| Compound | Symmetry | Theory | ΔE_f [eV atom⁻¹] |
|---|---|---|---|
| FeIn2Te4 | Cm, No. 8 | r2SCAN | -0.3 |
| Cu3VS3 | P1, No. 1 | r2SCAN+rVV10 | -0.5 |
| Sn2MoO7 | P-1, No. 2 | r2SCAN+rVV10 | -2.0 |
| ScAlP | Cmcm | r2SCAN+rVV10 | -0.9 |
| LiBaNi2Al4O11 | R-3m, No. 166 | r2SCAN | -2.5 |
| La2PdAs2 | P63/mmc, No. 194 | r2SCAN | -1.6 |
| NaAgSiF6 | P21/c, No. 14 | r2SCAN | -2.9 |
| ZrV2S5 | P-1, No. 2 | r2SCAN+rVV10 | -1.4 |
| La5Cr5O14 | C2/c, No. 15 | r2SCAN+U | -3.1 |
| Mn2WO5 | P1, No. 1 | r2SCAN+U | -2.1 |
| Hf2Te5 | C2/m, No. 12 | r2SCAN+rVV10 | -0.8 |
| AgGaSiO5 | P1, No. 1 | r2SCAN | -1.8 |